[r2SCAN-D4//ωB97X-D3(BJ)] CF₃C⁺ (rearranged) + N + 2e⁻ channel in the electron ionization of gas-phase CF₃CN, parent molecule: trifluoroacetonitrile: thermochemical threshold energy at 0 K = 17.35 eV
[ωB97M-V//ωB97X-D3(BJ)] the gas-phase dissociative electron attachment e⁻ + Si(SH)4 → Si(SH)3 + SH⁻ (remark: not checked against measurements): thermochemical threshold energy at 0 K = 1.48 eV
[r2SCAN-D4//ωB97X-D3(BJ)] gas-phase dissociative ionization e⁻ + SnMe2(OMe)2 → SnMe2(OMe) + OCH3⁺ (rearranged) + 2 e⁻ (remark: not checked against measurements): thermochemical threshold energy at 0 K = 10.62 eV
[ωB97M-V//ωB97X-D3(BJ)] gas-phase dissociative electron attachment e⁻ + InMe → In⁻ + CH3 (remark: not checked against measurements; an atom's spin-orbit lowering may be too small): thermochemical threshold energy at 0 K = 1.98 eV
[ωB97M-V//ωB97X-D3(BJ)] gas-phase dissociative electron attachment e⁻ + Al(hfac) → Al⁻ + hfac, hfac: hexafluoroacetylacetonato (remark: not checked against measurements): thermochemical threshold energy at 0 K = 5.02 eV
[B2GP-PLYP-D3(BJ)//ωB97X-D3(BJ)] the gas-phase dissociative electron attachment e⁻ + AlMe2(OEt) → AlMe2 + OEt⁻ (remark: not checked against measurements): thermochemical threshold energy at 0 K = 3.39 eV
[PBE0-D3(BJ)//ωB97X-D3(BJ)] gas-phase reaction e + SOBr → SO + Br⁺ + 2e (remark: not checked against measurements): thermochemical threshold energy at 0 K = 13.66 eV
[ωB97M-V//ωB97X-D3(BJ)] TiCl₃⁻ formation by electron attachment to gas-phase TiCl₃I with loss of a neutral iodine atom (remark: not checked against measurements; unsure, as CCSD(T) disagrees): thermochemical threshold energy at 0 K = -0.16 eV
[ωB97M-V//ωB97X-D3(BJ)] gas-phase ion-pair formation e⁻ + SiCl2(NEt2) → SiCl(NEt2)⁺ + Cl⁻ + e⁻ (remark: not checked against measurements): thermochemical threshold energy at 0 K = 7.41 eV
[ωB97M-V//ωB97X-D3(BJ)] the gas-phase dissociative ionization e⁻ + AlH3(CO) → AlH3⁺ + CO + 2 e⁻ (remark: not checked against measurements): thermochemical threshold energy at 0 K = 10.77 eV
[r2SCAN-D4//ωB97X-D3(BJ)] gas-phase dissociative electron attachment e⁻ + RhCp(CO)(OH2) → Rh(CO)(OH2)⁻ + Cp (remark: not checked against measurements): thermochemical threshold energy at 0 K = 1.56 eV
[B2GP-PLYP-D3(BJ)//ωB97X-D3(BJ)] gas-phase dissociative electron attachment e⁻ + SeH(iPr) → Se(iPr) + H⁻ (remark: not checked against measurements): thermochemical threshold energy at 0 K = 2.62 eV
[PBE0-D3(BJ)//ωB97X-D3(BJ)] dissociative ionization of gaseous GeCl(NH₂)₂ to GeCl(NH₂)⁺ + NH₂ + 2e⁻ by electron impact (remark: not checked against measurements): thermochemical threshold energy at 0 K = 10.88 eV
[r2SCAN-D4//ωB97X-D3(BJ)] formation of the GeF(OH)⁺/OH⁻ ion pair in electron collisions with free GeF(OH)₂ molecules (remark: not checked against measurements): thermochemical threshold energy at 0 K = 10.88 eV
[ωB97M-V//ωB97X-D3(BJ)] gas-phase ion-pair production with cation rearrangement (e⁻ + TiH₃(SH) → TiH₃⁺ + SH⁻ + e⁻) (remark: not checked against measurements; unsure, as CCSD(T) disagrees): thermochemical threshold energy at 0 K = 7.90 eV
[r2SCAN-D4//ωB97X-D3(BJ)] the gas-phase dissociative ionization e⁻ + Ru(C2H4)(CO)3 → Ru(C2H4)(CO)2 + CO⁺ + 2 e⁻ (remark: not checked against measurements): thermochemical threshold energy at 0 K = 15.61 eV
[CCSD(T)//ωB97X-D3(BJ)] gas-phase reaction e + RuHCl₂ → RuCl₂ + H⁺ + 2e (remark: not checked against measurements): thermochemical threshold energy at 0 K = 15.89 eV
[PBE0-D3(BJ)//ωB97X-D3(BJ)] the gas-phase dissociative ionization e⁻ + InMe(OtBu) → In(OtBu)⁺ + CH3 + 2 e⁻ (remark: not checked against measurements): thermochemical threshold energy at 0 K = 8.69 eV
[PBE0-D3(BJ)//ωB97X-D3(BJ)] gas-phase dissociative ionization e⁻ + NiCp → Ni⁺ + Cp + 2 e⁻ (remark: not checked against measurements): thermochemical threshold energy at 0 K = 10.52 eV
[r2SCAN-D4//ωB97X-D3(BJ)] the gas-phase dissociative ionization e⁻ + SnMe2Et → SnMe2 + C2H5⁺ + 2 e⁻ (remark: not checked against measurements): thermochemical threshold energy at 0 K = 9.69 eV
[PBE0-D3(BJ)//ωB97X-D3(BJ)] gas-phase dissociative ionization e⁻ + Y(OMe) → Y⁺ + OCH3 + 2 e⁻ (remark: not checked against measurements; a ground state's spin is unsure): thermochemical threshold energy at 0 K = 11.18 eV
[PBE0-D3(BJ)//ωB97X-D3(BJ)] TaI⁻ formation by electron attachment to gas-phase TaI₂ with loss of a neutral iodine atom (remark: not checked against measurements; includes a large, rough spin-orbit shift; a ground state's spin is unsure): thermochemical threshold energy at 0 K = 2.36 eV
[B2GP-PLYP-D3(BJ)//ωB97X-D3(BJ)] the gas-phase dissociative electron attachment e⁻ + SnMe3(OMe) → SnMe2(OMe)⁻ + CH3 (remark: not checked against measurements): thermochemical threshold energy at 0 K = 0.94 eV
[PBE0-D3(BJ)//ωB97X-D3(BJ)] the gas-phase dissociative ionization e⁻ + InBr → In⁺ + Br + 2 e⁻ (remark: not checked against measurements): thermochemical threshold energy at 0 K = 9.68 eV